First-principles data

According to DFT (r2SCAN), the (0001) surface of Hf6In2N (P-3m1) (5.1 Å film) has an electron work function of 4.33 eV. At the DFT (r2SCAN) level, RbAgHgSe2 (C2/m) shows a lattice parameter a of 14.04 Å, a lattice constant b of 4.426 Å, a c lattice constant of 10.06 Å, a density of 5.999 g/cm3, a mean nearest-neighbor separation of 2.773 Å and an angle β between the conventional lattice vectors a and c of 102.2 degrees. According to mBEEF, V(Ag)⁰ in HgCuAgGeTe4 (I-4) (pure-element reservoirs, 32-atom supercell) (remark: doubtful: it includes the strain energy of another functional's geometry) has an energy of formation of 0.73 eV. At the PBEsol+DMFT level, CoPd (P-6m2) shows a largest lasting magnetic moment of any d shell in the paramagnetic regime of 1.767 μB and an instantaneous d-shell moment (maximum over sites) of 1.972 μB. At the r2SCAN+rVV10 level, Ta substituting for In (6-fold site) in Pt2In3 (P-3m1) (1 in 18) shows a DOS within ~0.4 eV of EF of 0.283 states/eV per atom. According to DFT-PBEsol, V(Cd)⁰ (site 3 of 3) in ZnCd5S6 (R3) (24-atom supercell) (remark: doubtful: the moment doesn't fit the electron count, so bands are partly filled on this k-mesh) has a cell spin magnetic moment of 0.504 μB and a maximum local spin moment of 0.068 μB. At the hybrid DFT (HSE06) level, the (11-20) Ge4S2SeTe surface (R3m) (film thickness 9.8 Å) shows a theoretical Eg^dir of 1.508 eV. At the hybrid DFT (HSE06) level, SnPd2Ag3 (C2) shows an enthalpy of formation of -0.23 eV/atom. At the hybrid DFT (HSE06) level, the (100) surface of YMnPdSi2 (I-4m2) (4.0 Å film) shows an electron work function of 4.21 eV. According to hybrid DFT (HSE06), Ni(Zn) (site 2 of 2) in Zn4MgO5 (Immm) (sublattice concentration 1/20) has a lattice parameter a of 3.012 Å, a lattice constant b of 4.256 Å, a c lattice constant of 15.04 Å, a ⟨d⟩ from the doped site to its 6 NNs of 2.115 Å and a volumetric strain based on volume per atom of -0.270 %. According to optB86b-vdW, Fe(Ru) in Al2RuSc3 (P4/mmm) (sublattice concentration 1/4) has a DOS within ~0.4 eV of EF of 0.429 states/eV per atom. According to DFT-PBEsol, V2Pb2SrO8 (R-3m) has an average volume per atom of 14.1 Å³ per atom. According to DFT-PBEsol, Y(Hf) in scheelite-type HfGeO4 (sublattice concentration 1/4) has a cell spin magnetic moment of 1 μB and a maximum local spin moment of 0.088 μB. According to PET-MAD-S 1.6 (machine-learned potential), Hf4Zr4C4N (C2/m) has an enthalpy of formation of -1.03 eV/atom. At the hybrid DFT (HSE06) level, the (001) Sn2In surface (I4/mmm) (film thickness 7.4 Å) shows an electron work function of 3.99 eV. At the DFT (r2SCAN) level, Al substituting for Zn (site 1 of 3) in MgZn3S4 (Cm) (1 in 12) shows a lattice parameter a of 14.28 Å, a lattice constant b of 3.871 Å, a c lattice constant of 6.730 Å, a ⟨d⟩ from the doped site to its 4 NNs of 2.299 Å and a volumetric strain based on volume per atom of 0.783 %. According to DFT-PBEsol, a (11-20) film of Zr4CSb2As (about 7 Å thick, with Bi for the outermost Sb) has a mean nearest-neighbor separation of 2.520 Å, a thickness between the outermost atoms of 6.280 Å and a nearest-neighbour distance from a substitution site to the rest of the slab of 2.930 Å. According to PET-OMat-S (machine-learned potential), NiLi2Co6Zr6 (Immm) has an average volume per atom of 15.5 Å³ per atom. At the DFT (r2SCAN) level, Rh substituting for Pt in PtN2 (Pa-3) (1 in 16) (remark: doubtful) shows a ΔE_sub of -0.15 eV. At the DFT (r2SCAN) level, Y2PTe (R3m) shows a lattice parameter a of 4.081 Å and a c lattice constant of 21.70 Å. At the hybrid DFT (HSE06) level, Re(Hf) in t-HfO2 (sublattice concentration 1/16) (remark: doubtful: two programs disagree under PBEsol) shows a ΔE_sub of 8.28 eV. According to PET-OMAD-S (machine-learned potential), Au3Pd4 (C2/m) has an average volume per atom of 15.5 Å³ per atom. At the DFT (r2SCAN) level, Ti(Nb) in NbLiTe2 (P63/mmc) (sublattice concentration 1/8) shows a lattice parameter a of 3.808 Å, a c lattice constant of 14.65 Å, a ⟨d⟩ from the doped site to its 6 NNs of 2.797 Å and a volumetric strain based on volume per atom of 0.105 %. According to DFT (r2SCAN), TlCsO2 (C2/m) (remark: doubtful) has a hole eff. mass (directional harmonic avg.) of 1.554 m0.